Relaxed structures from a DFT study of these cases:
- interstitial O in Ni2Al3 (P-3m1)
- off-center O on Al's site in Ni2Al3 (P-3m1)
- interstitial O next to a vacancy of Al in Ni2Al3 (P-3m1)
- off-center O on Ni's site in Ni2Al3 (P-3m1)
- O at a vacancy of Ni near Ni on Al's site in Ni2Al3 (P-3m1)

They can include metastable forms and reference structures, such as a clean host or a free molecule. Learned potentials proposed many of the starting structures, and made any amorphous part.

A periodic cell (Al107Ni72O), relaxed in r2SCAN:
180
Lattice="0 0 14.5981 0 13.878 4.866 -12.0187 6.939 -4.866" pbc="T T T"
Al -11.959 11.331 -3.185
Al -10.171 8.193 -3.1
Al -10.006 5.815 -1.722
Ni -8.017 4.628 -0.714
Ni -4.016 4.627 -0.727
Ni -9.972 8.077 -0.683
Ni -6.015 8.097 -0.714
Ni -7.992 11.563 -0.703
Ni -10.008 15.047 -0.706
Ni -11.846 11.673 -0.533
Al -8.01 6.936 0.017
Al -9.99 10.374 -0.014
Al -8.008 13.877 0.02
Al -10.011 17.357 0.005
Al -12.011 13.923 0.072
Ni -4 2.314 0.709
Ni -6.017 5.776 0.705
Ni -12.01 9.248 0.716
Ni -7.993 9.253 0.72
Ni -10.001 12.722 0.734
Ni -12.014 16.212 0.718
Al -4.05 4.612 1.695
Al -10.017 8.091 1.712
Al -6.004 8.092 1.713
Al -1.996 8.093 1.699
Al -8.005 11.57 1.718
Al -4.004 11.561 1.712
Al -9.997 15.039 1.721
Al -6.006 15.034 1.711
Al -8.019 18.505 1.712
Al -1.855 1.229 1.77
O -1.108 4.21 3.033
Al -2.115 5.797 3.11
Al -6.014 5.781 3.157
Al -12.011 9.242 3.154
Al -3.997 9.242 3.154
Al -8.01 9.251 3.155
Al -10.009 12.725 3.162
Al -6.001 12.723 3.159
Al -12.016 16.2 3.155
Al -8.008 16.194 3.159
Ni -10.012 8.093 4.15
Ni -1.994 8.075 4.146
Ni -4.028 4.628 4.165
Ni -6.006 8.094 4.156
Ni -12.016 11.566 4.158
Ni -8.008 11.562 4.163
Ni -4.006 11.561 4.156
Ni 0 11.559 4.151
Ni -10.014 15.041 4.161
Ni -6.007 15.031 4.157
Ni -2.009 15.027 4.155
Al -1.912 3.441 4.588
Al -0.008 0.054 4.753
Al -8.011 6.936 4.862
Al -4.012 6.932 4.896
Al -10.014 10.408 4.866
Al -6.006 10.406 4.868
Al -2.002 10.404 4.862
Al -8.011 13.878 4.868
Al -3.995 13.881 4.903
Al -6.013 17.343 4.857
Al -10.02 17.358 4.862
Ni -3.988 2.326 5.561
Ni -6.017 5.778 5.582
Ni -2.009 5.779 5.581
Ni -4.003 9.246 5.577
Ni -8.011 9.251 5.578
Ni -10.015 12.724 5.584
Ni -6.008 12.719 5.58
Ni -1.999 12.723 5.576
Ni -12.017 16.193 5.576
Ni -8.018 16.192 5.58
Ni -10.029 19.667 5.574
Al -1.984 1.175 6.565
Al -8.011 4.624 6.578
Al -3.98 4.612 6.568
Al -0.028 4.599 6.626
Al -10.004 8.087 6.568
Al -6.014 8.09 6.578
Al -2.005 8.105 6.579
Al -8.018 11.564 6.584
Al -4.003 11.561 6.577
Al -0.002 11.578 6.582
Al -10.02 15.034 6.583
Al -6.018 15.033 6.575
Al -8.019 18.502 6.575
Al -4.001 2.311 8.011
Al -10.008 5.777 8.021
Al -6.006 5.78 8.019
Al -2.009 5.795 8.025
Al -8.008 9.239 8.021
Al -4.011 9.252 8.021
Al -10.027 12.725 8.035
Al -6.013 12.719 8.022
Al -2.02 12.739 8.011
Al -8.018 16.187 8.024
Al -4.009 16.153 8.004
Al -10.016 19.657 8.019
Ni -2 1.157 9.011
Ni -8.009 4.626 9.023
Ni -4.005 4.626 9.017
Ni -10.006 8.08 9.013
Ni -6.01 8.093 9.022
Ni -2.004 8.103 9.02
Ni -8.018 11.562 9.024
Ni -4.013 11.562 9.019
Ni 0 11.578 9.021
Ni -10.026 15.026 9.031
Ni -6.019 15.027 9.017
Ni -12.017 18.505 9.021
Ni -8.017 18.498 9.02
Ni -2.072 14.979 9.052
Al 0.001 -0.001 9.735
Al -6.006 3.471 9.728
Al -2.001 3.47 9.73
Al -4.007 6.94 9.736
Al 0 6.943 9.726
Al -10.009 10.389 9.687
Al -6.015 10.405 9.733
Al -2.001 10.417 9.727
Al -8.029 13.869 9.745
Al -10.017 17.343 9.734
Al -6.009 17.341 9.732
Al -8.023 6.943 9.765
Al -4.025 13.868 9.763
Ni -12.015 9.225 10.271
Ni -4.006 2.312 10.437
Ni 0 2.311 10.43
Ni -10.022 5.793 10.444
Ni -6.012 5.784 10.441
Ni -2.004 5.786 10.439
Ni -8.021 9.25 10.443
Ni -4.007 9.254 10.442
Ni -6.02 12.716 10.445
Ni -1.999 12.72 10.444
Ni -8.012 16.187 10.445
Ni -10.015 19.657 10.442
Ni -10.046 12.691 10.478
Al -4.01 4.622 11.437
Al 0 4.634 11.434
Al -6.013 8.1 11.444
Al -2.002 8.107 11.437
Al -8.012 11.547 11.449
Al -4.003 11.564 11.442
Al -0.004 11.58 11.437
Al -10.017 15.038 11.449
Al -6.008 15.039 11.439
Al 0 2.302 12.821
Al -6.016 5.783 12.882
Al -2.009 5.796 12.864
Al -8.031 9.23 12.881
Al -4.009 9.256 12.884
Al -0.002 9.256 12.886
Al -9.969 12.743 12.898
Al -6.011 12.723 12.887
Al -2.003 12.727 12.881
Al -12.017 16.192 12.889
Al -8.011 16.19 12.89
Ni -0.017 4.625 13.877
Ni -2.006 8.109 13.872
Ni -4.006 11.567 13.887
Ni -6.007 15.036 13.883
Al -2.017 3.468 14.554
Al -4.021 6.945 14.581
Al -0.017 6.924 14.633
Al -6.003 10.407 14.596
Al -2.002 10.411 14.593
Al -4.002 13.879 14.589
Ni -2.046 5.811 15.253
Ni -0.001 9.248 15.308
Ni -4.003 9.251 15.308
Ni -5.997 12.724 15.313
Ni -2.003 12.721 15.307
Ni -8.004 16.196 15.314
Al -0.001 11.564 16.31
Al -2.013 15.028 16.299
Al -2.01 12.719 17.754
Al -4.01 16.182 17.75
Al -0.001 13.863 19.444

A periodic cell (Al108Ni71O), relaxed in r2SCAN:
180
Lattice="0 0 14.5981 0 13.878 4.866 -12.0187 6.939 -4.866" pbc="T T T"
Al -8.019 4.631 -3.157
Al -10.086 8.052 -3.15
Al -10.01 5.778 -1.701
Ni -8.008 4.623 -0.71
Ni -4.008 4.635 -0.72
Ni -9.998 8.089 -0.682
Ni -6.014 8.093 -0.713
Ni -8.014 11.562 -0.714
Ni -10.019 15.041 -0.712
Al -5.988 3.463 0.008
Al -8.005 6.932 0.013
Al -4.003 6.937 0.004
Al -10.008 10.402 0.015
Al -6.01 10.406 -0.003
Al -8.014 13.88 0.005
Al -10.023 17.359 0.003
Al 0 0.136 0.051
Ni -3.931 2.313 0.717
Ni -6.005 5.779 0.711
Ni -8.006 9.25 0.715
Ni -10.021 12.715 0.704
O 0 1.499 1.662
Al -8.005 4.621 1.714
Al -4 4.615 1.702
Al 0 4.796 1.705
Al -10.007 8.092 1.73
Al -6.003 8.095 1.712
Al -1.992 8.089 1.706
Al -8.01 11.564 1.711
Al -4.008 11.563 1.711
Al -10.019 15.034 1.71
Al -6.017 15.032 1.707
Al -3.975 2.307 3.154
Al -6.003 5.78 3.152
Al -2.036 5.788 3.159
Al -3.998 9.25 3.154
Al -8.007 9.256 3.155
Al -10.018 12.719 3.151
Al -6.008 12.719 3.154
Al -8.011 16.194 3.155
Al 0 2.28 3.295
Ni 0 4.586 4.099
Ni -2.057 15.016 4.122
Ni -8.01 4.626 4.156
Ni -4.005 4.623 4.152
Ni -10.01 8.094 4.159
Ni -6.006 8.097 4.153
Ni -2 8.102 4.154
Ni -8.011 11.568 4.152
Ni -4.001 11.561 4.154
Ni 0 11.595 4.16
Ni -10.013 15.034 4.152
Ni -6.007 15.035 4.156
Al 0 6.929 4.845
Al -2.011 3.463 4.881
Al -8.008 6.939 4.864
Al -4.004 6.941 4.871
Al -10.015 10.409 4.868
Al -6.005 10.41 4.866
Al -1.996 10.42 4.869
Al -8.011 13.88 4.87
Al -4.018 13.868 4.867
Al -10.012 17.346 4.867
Ni 0 2.303 5.631
Ni -10.014 5.786 5.576
Ni -6.006 5.782 5.577
Ni -1.998 5.776 5.57
Ni 0 9.249 5.578
Ni -8.007 9.254 5.572
Ni -4.001 9.253 5.579
Ni -10.016 12.723 5.573
Ni -6.013 12.721 5.575
Ni -1.987 12.748 5.568
Ni -8.001 16.192 5.577
Ni -10.011 19.654 5.587
Al -8.011 4.624 6.577
Al -4.009 4.625 6.577
Al 0 4.623 6.566
Al -10.021 8.109 6.575
Al -6.001 8.093 6.573
Al -2 8.095 6.576
Al -8.015 11.564 6.575
Al -4 11.57 6.575
Al 0 11.58 6.574
Al -10.013 15.045 6.571
Al -5.985 15.042 6.577
Al -1.933 14.991 6.582
Al -4.012 2.317 8.021
Al 0 2.315 8.042
Al -10.016 5.788 8.016
Al -6.011 5.78 8.02
Al -2.001 5.78 8.017
Al -7.988 9.251 8.01
Al -4.008 9.255 8.021
Al 0 9.256 8.019
Al -10.013 12.743 8.008
Al -6.008 12.721 8.018
Al -2.009 12.717 8.031
Al -8.002 16.188 8.018
Al -10.014 19.656 8.025
Ni -4.008 4.629 9.018
Ni 0 4.63 9.022
Ni -9.962 8.077 8.988
Ni -6.012 8.096 9.022
Ni -2.006 8.095 9.018
Ni -8.011 11.574 9.012
Ni -4.011 11.562 9.022
Ni 0 11.565 9.02
Ni -10.01 15.045 9.014
Ni -6.005 15.032 9.019
Ni -2.02 15.028 9.05
Al -10.037 10.404 9.603
Al 0 0.003 9.735
Al -2.004 3.47 9.734
Al -8.001 6.929 9.733
Al -4.008 6.941 9.736
Al 0 6.941 9.732
Al -6.031 10.402 9.74
Al -2.007 10.407 9.733
Al -8.016 13.876 9.736
Al -4.014 13.871 9.745
Al -6.009 17.345 9.73
Al -10.013 17.352 9.735
Al 0 13.864 9.77
Ni -10.031 5.809 10.434
Ni -6.006 5.782 10.441
Ni -2.002 5.784 10.439
Ni -8.088 9.252 10.449
Ni -4.018 9.253 10.443
Ni 0 9.255 10.441
Ni -10.024 12.702 10.436
Ni -6.013 12.718 10.443
Ni -8.015 16.187 10.441
Ni -4.013 16.189 10.447
Ni 0 2.315 10.455
Ni -2.008 12.715 10.453
Al -1.998 1.17 11.441
Al -4.004 4.625 11.441
Al -6.034 8.103 11.443
Al -2.005 8.106 11.437
Al -8.019 11.554 11.434
Al -4.013 11.56 11.446
Al 0 11.562 11.446
Al -10.026 15.028 11.438
Al -6.016 15.034 11.444
Al 0 4.608 11.453
Al -2.011 15.031 11.462
Al 0 2.293 12.947
Al -6.011 5.782 12.884
Al -2.005 5.804 12.874
Al -8.044 9.246 12.886
Al -4.016 9.249 12.884
Al 0 9.261 12.884
Al -9.983 12.727 12.891
Al -6.016 12.719 12.884
Al -2.005 12.717 12.891
Al -8.02 16.189 12.886
Ni 0 4.646 13.892
Ni -2.009 8.106 13.88
Ni -4.009 11.565 13.889
Ni 0 11.566 13.889
Ni -6.013 15.036 13.885
Ni -2.008 15.033 13.891
Ni -8.018 18.5 13.887
Al -1.981 3.465 14.469
Al 0 6.969 14.557
Al -2.005 10.413 14.601
Al -4.01 13.878 14.596
Al -6.014 17.349 14.599
Ni -1.995 5.763 15.302
Ni -4.003 9.248 15.308
Ni 0 9.264 15.309
Ni -6.013 12.721 15.309
Ni -2.005 12.725 15.308
Ni -8.018 16.192 15.311
Ni -4.012 16.193 15.304
Al 0 11.575 16.313
Al -2.002 12.727 17.748
Al -4.031 16.19 17.742
Al 0 9.266 17.754

A periodic cell (Al108Ni71O), relaxed in r2SCAN:
180
Lattice="0 0 14.5981 0 13.878 4.866 -12.0187 6.939 -4.866" pbc="T T T"
Al -8.024 4.632 -3.156
Al -10.187 8.074 -3.173
Al -10.013 5.796 -1.707
Ni -8.008 4.626 -0.712
Ni -4.008 4.636 -0.721
Ni -10.004 8.091 -0.673
Ni -6.019 8.092 -0.714
Ni -8.015 11.561 -0.713
Ni -10.015 15.039 -0.711
Al -5.984 3.462 0.006
Al -8.007 6.933 0.015
Al -4.005 6.936 0.004
Al -10.007 10.409 0.035
Al -8.012 13.879 0.008
Al -10.018 17.355 0.007
Ni -3.917 2.312 0.714
Ni -6.006 5.777 0.71
Ni -8.006 9.251 0.715
Ni -10.02 12.721 0.711
Al -1.832 1.135 1.693
O 0 1.694 1.713
Al -3.998 4.611 1.702
Al 0 4.807 1.711
Al -10.007 8.091 1.736
Al -6.005 8.095 1.711
Al -1.995 8.085 1.705
Al -8.006 11.566 1.713
Al -4.019 11.555 1.705
Al -10.017 15.037 1.712
Al -6.015 15.032 1.708
Al -3.945 2.295 3.147
Al -6.001 5.78 3.151
Al -2.037 5.785 3.164
Al -4 9.247 3.154
Al -8.007 9.256 3.157
Al -10.014 12.723 3.155
Al -6.006 12.722 3.156
Al -8.007 16.195 3.155
Al 0 2.338 3.363
Ni 0 4.615 4.123
Ni 0 11.549 4.14
Ni -2.046 15.01 4.118
Ni -8.008 4.624 4.153
Ni -4.003 4.622 4.153
Ni -10.009 8.093 4.162
Ni -6.007 8.096 4.153
Ni -2.003 8.1 4.155
Ni -8.01 11.569 4.154
Ni -4.003 11.561 4.155
Ni -10.011 15.037 4.153
Ni -6.002 15.035 4.158
Al -2.012 3.47 4.901
Al -8.008 6.937 4.864
Al -4.006 6.94 4.874
Al 0 6.939 4.856
Al -10.015 10.41 4.872
Al -6.006 10.409 4.868
Al -2.001 10.416 4.873
Al -8.008 13.881 4.873
Al -4.009 13.87 4.881
Al -10.012 17.349 4.862
Ni -10.011 5.781 5.572
Ni -6.006 5.78 5.576
Ni -1.999 5.782 5.577
Ni -8.008 9.252 5.573
Ni -4.003 9.253 5.579
Ni 0 9.253 5.575
Ni -10.015 12.726 5.574
Ni -6.009 12.722 5.576
Ni -1.975 12.751 5.563
Ni -7.999 16.194 5.576
Ni -10.012 19.655 5.585
Ni 0 2.307 5.662
Al -4.013 4.627 6.579
Al 0 4.631 6.581
Al -10.025 8.103 6.576
Al -6.004 8.093 6.574
Al -2.001 8.098 6.578
Al -8.013 11.564 6.576
Al -3.995 11.571 6.576
Al 0 11.59 6.568
Al -10.012 15.048 6.57
Al -5.977 15.047 6.578
Al -8.005 18.498 6.578
Al -4.012 2.317 8.023
Al -6.013 5.783 8.022
Al -2.005 5.784 8.021
Al -7.993 9.247 8.01
Al -4.011 9.256 8.021
Al 0 9.261 8.016
Al -10.011 12.746 8.008
Al -6.007 12.723 8.017
Al -2.006 12.735 8.025
Al -8 16.186 8.016
Al -10.014 19.654 8.023
Al 0 2.317 8.054
Ni -4.009 4.63 9.02
Ni 0 4.634 9.028
Ni -9.972 8.071 8.984
Ni -6.017 8.096 9.024
Ni -2.007 8.098 9.019
Ni -8.011 11.575 9.011
Ni -4.011 11.565 9.02
Ni 0 11.569 9.018
Ni -10.008 15.044 9.013
Ni -5.999 15.031 9.018
Ni -2.015 15.03 9.059
Al -10.038 10.406 9.594
Al 0 0.001 9.735
Al -6.013 3.47 9.734
Al -2.004 3.471 9.738
Al -8.01 6.931 9.747
Al -4.011 6.942 9.739
Al 0 6.945 9.731
Al -6.035 10.401 9.739
Al -2.007 10.41 9.728
Al -8.014 13.875 9.736
Al -4.012 13.872 9.747
Al -10.012 17.349 9.733
Al -6.005 17.343 9.72
Al 0 13.869 9.769
Ni -10.044 5.812 10.429
Ni -6.01 5.783 10.442
Ni -2.004 5.787 10.44
Ni -8.101 9.251 10.446
Ni -4.02 9.255 10.442
Ni 0 9.257 10.439
Ni -10.026 12.698 10.438
Ni -6.013 12.716 10.442
Ni -8.012 16.186 10.44
Ni -4.012 16.19 10.447
Ni 0 2.317 10.459
Ni -2.007 12.716 10.451
Al -1.994 1.164 11.442
Al -4.005 4.625 11.442
Al -6.041 8.108 11.444
Al -2.007 8.109 11.436
Al -8.02 11.55 11.434
Al -4.014 11.559 11.444
Al 0 11.562 11.443
Al -10.024 15.024 11.437
Al -6.014 15.034 11.443
Al -7.999 18.494 11.437
Al 0 4.615 11.453
Al -2.012 15.03 11.468
Al 0 2.308 12.949
Al -6.012 5.784 12.883
Al -2.008 5.807 12.874
Al -8.073 9.234 12.879
Al -4.019 9.247 12.882
Al 0 9.26 12.881
Al -9.982 12.724 12.896
Al -6.017 12.719 12.883
Al -2.005 12.715 12.889
Al -8.019 16.186 12.886
Al -9.989 19.642 12.869
Ni 0 4.653 13.891
Ni -2.011 8.105 13.879
Ni -4.01 11.563 13.885
Ni 0 11.563 13.886
Ni -6.012 15.035 13.885
Ni -2.01 15.032 13.894
Ni -8.015 18.5 13.887
Al 0 0.013 14.43
Al -1.981 3.467 14.46
Al 0 6.97 14.552
Al -6.014 10.404 14.586
Al -2.007 10.41 14.599
Al -4.011 13.876 14.596
Ni -1.993 5.759 15.304
Ni -4.006 9.247 15.306
Ni 0 9.26 15.303
Ni -6.013 12.719 15.308
Ni -2.007 12.72 15.304
Ni -8.015 16.192 15.311
Ni -4.011 16.191 15.305
Al 0 11.57 16.307
Al 0 9.25 17.747
Al -2.029 12.703 17.735
Al -4.026 16.186 17.742

A periodic cell (Al107Ni72O, net moment 0.8 μB), relaxed in r2SCAN:
180
Lattice="0 0 14.5981 0 13.878 4.866 -12.0187 6.939 -4.866" pbc="T T T"
Ni -11.999 6.951 -4.68
Al -10.11 8.041 -3.265
Al -10 5.786 -1.705
Al -12.008 9.264 -1.705
Ni -1.991 1.16 -0.705
Ni -4.01 4.631 -0.711
Ni -10.023 8.091 -0.735
Ni -6.01 8.097 -0.71
Ni -8.011 11.563 -0.71
Ni -10.013 15.029 -0.711
Ni -12.01 18.513 -0.705
Al -8.013 6.939 -0.006
Al -10.016 10.408 -0.006
Ni -6.007 5.782 0.712
Ni -8.008 9.255 0.697
Ni -10.015 12.724 0.712
Al -1.951 1.13 1.702
Al -8.006 4.622 1.712
Al -4.006 4.618 1.71
Al -0.02 4.647 1.722
Al -10.014 8.096 1.674
Al -6.006 8.096 1.71
Al -1.997 8.095 1.711
Al -8.01 11.567 1.71
Al -3.98 11.58 1.724
Al -10.023 15.038 1.71
Al -6.007 15.04 1.711
Al -8.004 18.476 1.722
Al -12.016 18.562 1.702
Al -8.01 9.254 3.147
Al -6.005 5.779 3.153
Al -2.011 5.787 3.158
Al -4.004 9.26 3.155
Al -10.016 12.727 3.153
Al -6.002 12.72 3.155
Al -8.013 16.182 3.158
Ni -10.02 8.093 4.066
Ni -4.008 4.626 4.155
Ni -0.003 4.637 4.163
Ni -6.012 8.102 4.153
Ni -2.006 8.097 4.153
Ni -8.009 11.56 4.153
Ni -3.995 11.571 4.159
Ni -10.017 15.033 4.155
Ni -6.009 15.031 4.153
Ni -8.005 18.496 4.163
Al -8.008 6.932 4.83
Al -10.019 10.415 4.83
Al -0.001 0 4.857
Al -2.006 3.472 4.869
Al -4.007 6.94 4.858
Al -0.001 6.948 4.866
Al -6.003 10.412 4.875
Al -1.997 10.415 4.867
Al -8.012 13.877 4.858
Al -3.998 13.88 4.867
Al -10.015 17.343 4.869
Al -6.002 17.342 4.866
Ni -4.009 2.314 5.572
Ni -0.006 2.317 5.571
Ni -6.016 5.781 5.578
Ni -2.004 5.785 5.58
Ni -8.017 9.249 5.604
Ni -4.003 9.253 5.578
Ni -0.005 9.256 5.58
Ni -10.02 12.716 5.578
Ni -6.007 12.724 5.578
Ni -2.002 12.722 5.591
Ni -8.01 16.189 5.58
Ni -4.005 16.184 5.58
Ni -10.015 19.653 5.571
Al -9.986 8.113 6.365
Al -4.014 4.632 6.579
Al 0 4.633 6.578
Al -8.076 4.679 6.594
Al -5.991 8.066 6.567
Al -2.007 8.1 6.579
Al -12.005 11.483 6.594
Al -8.029 11.596 6.567
Al -4 11.569 6.581
Al -10.014 15.025 6.579
Al -6.007 15.029 6.579
Al -0.007 2.318 7.999
Al -6.031 5.779 8.029
Al -2.008 5.787 8.022
O -10.503 7.814 8.033
Al -7.859 9.34 8.018
Al -4.021 9.255 8.026
Al -0.003 9.265 8.015
Al -10.029 12.705 8.029
Al -6.015 12.707 8.026
Al -2.014 12.715 8.032
Al -8.011 16.184 8.022
Al -3.996 16.182 8.015
Al -10.015 19.652 7.999
Al -10.183 5.959 8.082
Al -11.949 9.019 8.082
Ni -4.013 4.626 9.02
Ni -0.004 4.63 9.021
Ni -8.058 4.697 9.017
Ni -6.039 8.091 9.026
Ni -2.008 8.096 9.023
Ni -11.98 11.49 9.017
Ni -8.031 11.542 9.026
Ni -4.005 11.566 9.03
Ni -0.001 11.566 9.02
Ni -10.019 15.028 9.02
Ni -6.011 15.03 9.023
Ni -2.003 15.033 9.02
Ni -8.011 18.498 9.021
Al -6.031 3.487 9.722
Al -2.011 3.471 9.715
Al -4.01 6.939 9.726
Al -0.003 6.934 9.741
Al -2.002 10.407 9.734
Al -12.014 13.851 9.722
Al -8.014 13.874 9.726
Al -4.007 13.88 9.734
Al -10.018 17.34 9.715
Al -6.015 17.347 9.741
Al -5.991 10.419 9.78
Al -8.028 6.949 9.876
Al -10.014 10.39 9.876
Ni -4.012 2.319 10.44
Ni -0.009 2.315 10.411
Ni -2.001 5.771 10.446
Ni -0.001 9.249 10.439
Ni -8.005 9.256 10.434
Ni -2.005 12.721 10.449
Ni -12.016 16.183 10.44
Ni -8.021 16.199 10.446
Ni -10.018 19.652 10.411
Ni -5.998 5.784 10.453
Ni -3.999 9.25 10.451
Ni -10.008 12.73 10.453
Ni -6.008 12.729 10.451
Al -1.998 1.179 11.438
Al -4.004 4.623 11.447
Al -2.003 8.083 11.446
Al -0.004 11.562 11.439
Al -10.017 15.037 11.447
Al -6.021 15.041 11.446
Al -2.008 15.033 11.439
Al -11.997 18.497 11.438
Al -5.994 8.105 11.456
Al -7.997 11.574 11.456
Al -4 11.569 11.451
Al -6.013 5.783 12.887
Al -1.976 5.763 12.884
Al -8.054 9.228 12.862
Al -0.002 9.243 12.883
Al -3.996 9.255 12.894
Al -10.017 12.718 12.887
Al -6.002 12.729 12.894
Al -2.004 12.721 12.89
Al -8.015 16.224 12.884
Al -4.015 16.194 12.883
Ni -1.995 8.088 13.886
Ni -4.001 11.568 13.894
Ni -0.002 11.559 13.878
Ni -6.012 15.045 13.886
Ni -2.009 15.036 13.878
Al -2.018 3.473 14.577
Al -4.004 6.94 14.591
Al -6.006 10.411 14.595
Al -1.998 10.408 14.602
Al -8.01 13.879 14.591
Al -4.004 13.883 14.602
Al -0.007 13.874 14.569
Al -10.02 17.333 14.577
Ni -2.003 5.782 15.305
Ni -4.002 9.253 15.312
Ni -6.006 12.725 15.312
Ni -1.994 12.727 15.316
Ni -8.013 16.192 15.305
Ni -0.056 2.371 15.353
Ni -9.993 19.583 15.353
Al -0.002 9.264 17.756
Al -1.919 12.77 17.779
Al -3.997 16.183 17.756

A periodic cell (Al107Ni72O), relaxed in r2SCAN:
180
Lattice="0 0 14.5981 0 13.878 4.866 -12.0187 6.939 -4.866" pbc="T T T"
Al -10.104 8.027 -3.28
Al -10.01 5.785 -1.705
Al -12.003 9.262 -1.711
Ni -2.014 1.164 -0.702
Ni -4.019 4.637 -0.712
Ni -10.029 8.09 -0.733
Ni -6.016 8.099 -0.712
Ni -8.013 11.566 -0.707
Ni -10.014 15.026 -0.709
Ni -11.988 18.528 -0.714
Al -2.027 3.484 0.022
Al -8.018 6.94 -0.001
Al -10.018 10.408 0.001
Al -10.012 17.329 -0.006
Ni -6.011 5.783 0.711
Ni -8.01 9.255 0.699
Ni -10.018 12.723 0.716
Al -1.947 1.132 1.702
Al -8.01 4.623 1.712
Al -4.012 4.624 1.714
Al -0.025 4.635 1.722
Al -10.018 8.096 1.687
Al -6.002 8.097 1.706
Al -1.995 8.102 1.714
Al -8.009 11.574 1.709
Al -3.979 11.583 1.722
Al -10.018 15.036 1.713
Al -6.005 15.041 1.712
Al -8.025 18.507 1.711
Al -8.005 9.259 3.131
Al -3.993 2.304 3.151
Al -6.004 5.783 3.154
Al -2.011 5.79 3.161
Al -12.014 9.249 3.17
Al -3.994 9.262 3.152
Al -10.011 12.724 3.158
Al -5.998 12.728 3.154
Al -8.012 16.191 3.155
Ni -10.005 8.091 4.099
Ni -5.998 8.102 4.143
Ni -8.002 11.571 4.148
Ni -1.999 1.157 4.158
Ni -4.008 4.626 4.157
Ni -0.002 4.634 4.167
Ni -2 8.104 4.156
Ni -12.016 11.554 4.171
Ni -3.99 11.573 4.151
Ni -10.018 15.033 4.157
Ni -6.008 15.035 4.157
Ni -8.01 18.501 4.161
Al -7.999 6.936 4.823
Al -0.001 0 4.862
Al -2.005 3.471 4.869
Al -4.003 6.943 4.865
Al -0.001 6.947 4.867
Al -10.003 10.412 4.85
Al -5.989 10.419 4.853
Al -1.984 10.429 4.866
Al -8.01 13.876 4.868
Al -3.999 13.88 4.873
Al -10.017 17.345 4.87
Al -6.009 17.346 4.866
Ni -7.988 9.27 5.539
Ni -0.004 2.316 5.58
Ni -6.013 5.784 5.578
Ni -2.001 5.785 5.583
Ni -11.98 9.226 5.642
Ni -3.996 9.259 5.576
Ni 0.001 9.258 5.58
Ni -10.015 12.717 5.581
Ni -6.005 12.718 5.579
Ni -1.976 12.747 5.583
Ni -8.013 16.189 5.579
Ni -4.014 16.191 5.586
Ni -10.016 19.655 5.576
Al -9.968 8.084 6.433
Al -1.999 1.159 6.582
Al -4.012 4.631 6.579
Al 0 4.623 6.587
Al -5.996 8.099 6.566
Al -1.999 8.102 6.579
Al -8.021 11.541 6.576
Al -12.009 11.555 6.59
Al -3.986 11.577 6.573
Al -0.007 11.625 6.566
Al -10.015 15.025 6.58
Al -6.007 15.029 6.582
Al -4.006 2.317 8.021
Al -6.028 5.789 8.022
Al -2.006 5.781 8.025
Al -7.992 9.185 8.011
Al -4.01 9.255 8.022
Al -0.001 9.27 8.015
Al -10.016 12.704 8.03
Al -6.023 12.704 8.019
Al -2.009 12.721 8.03
Al -8.011 16.181 8.021
Al -10.018 19.654 8.007
Al -10.037 5.894 8.065
O -9.265 7.713 8.061
Ni -1.994 1.16 9.03
Ni -4.007 4.626 9.019
Ni -8.036 4.659 9.024
Ni -6.033 8.097 9.031
Ni -2.005 8.094 9.021
Ni -12.003 11.535 9.022
Ni -8.051 11.5 9.017
Ni -4.005 11.568 9.024
Ni -0.003 11.568 9.023
Ni -10.015 15.027 9.021
Ni -6.014 15.026 9.022
Ni -8.012 18.499 9.02
Al -6.023 3.487 9.728
Al -1.995 3.464 9.75
Al -4.019 6.939 9.731
Al -0.003 6.936 9.732
Ni -11.944 6.993 9.717
Al -8.139 7.011 9.665
Al -5.998 10.412 9.737
Al -2.005 10.407 9.734
Al -8.017 13.857 9.723
Al -4.007 13.878 9.731
Al -10.015 17.338 9.719
Al -6.011 17.345 9.735
Al -12.016 20.809 9.727
Al -10.028 10.385 9.876
Ni -4.016 2.324 10.44
Ni -6.041 5.802 10.436
Ni -2.009 5.779 10.446
Ni -4.006 9.248 10.445
Ni -0.002 9.25 10.442
Ni -6.012 12.718 10.442
Ni -12.014 16.186 10.441
Ni -8.016 16.189 10.444
Ni -4.007 16.189 10.443
Ni -10.025 19.65 10.425
Ni -7.979 9.286 10.474
Ni -10.021 12.726 10.453
Ni -2.005 12.723 10.451
Al -4.021 4.634 11.442
Al -6.025 8.1 11.448
Al -2.007 8.088 11.444
Al -4.002 11.564 11.447
Al -0.004 11.562 11.442
Al -10.015 15.034 11.448
Al -6.016 15.035 11.443
Al -11.992 18.509 11.445
Al -7.999 11.581 11.456
Al -8.045 18.518 11.45
Al -4.001 2.319 12.894
Al -0.104 2.277 12.937
Al -6.022 5.788 12.882
Al -1.997 5.77 12.89
Al -8.063 9.233 12.872
Al -0.002 9.245 12.885
Al -4.006 9.252 12.887
Al -10.019 12.716 12.889
Al -6.003 12.727 12.892
Al -2.001 12.721 12.892
Al -12.014 16.211 12.891
Al -8.013 16.205 12.887
Ni -2.001 8.091 13.888
Ni -4.001 11.57 13.892
Ni -0.001 11.559 13.884
Ni -6.008 15.041 13.884
Al -4.011 6.945 14.593
Al 0 6.926 14.592
Al -6.007 10.412 14.596
Al -1.999 10.409 14.601
Al -8.01 13.88 14.595
Al -4.005 13.883 14.594
Ni -0.034 2.34 15.324
Ni -2.012 5.794 15.313
Ni -4.003 9.258 15.308
Ni -6.005 12.725 15.311
Ni -1.992 12.727 15.319
Ni -8.006 16.19 15.308
Ni -10.025 19.59 15.342
Al -2.036 15.028 16.307
Al -1.917 12.766 17.782
